[r2SCAN meta-GGA] CsRbGeO2S (C2/m): calculated bandgap energy = 3.43 eV